Calculated properties

half-Heusler MgLiSb [F-43m, #216], substrate: Fe(110)
functional: r²SCAN+rVV10
epitaxial strain on Fe(110) (best simple match): 12.5 %
minimal coincident interface area (MCIA) with Fe(110) at 2% tolerance: 58 Å²